{"compound": "low-density a-InGaZnO₄ model with ρ = 5.53 g·cm⁻³", "system": "11 O atoms (those within 4 Å of the defect) at an O vacancy (charge +2; the missing O was bonded to 2 Ga and 1 Zn; nearest metals Ga at 1.8 Å, Zn at 2.0 Å, Ga at 2.1 Å, Ga at 3.3 Å and Ga at 3.7 Å)", "method": "r2SCAN meta-GGA", "remark": "not checked against measurements; a learned potential made the glass; without the cell's charged background, about 0.2 eV higher per unit of positive charge", "mean O 1s binding energy shift in the initial-state approximation, relative to the same atoms without the defect [eV]": 0.31}